First-principles data

compound, space group, case, theory, remark, substitutional energy [eV]
I2 O1 Sr2, "Ibam, No. 72", "Br incorporated on the I sublattice (Br(I)), 1 in 12", r2SCAN+rVV10, doubtful: it includes the strain energy of another functional's geometry, -0.5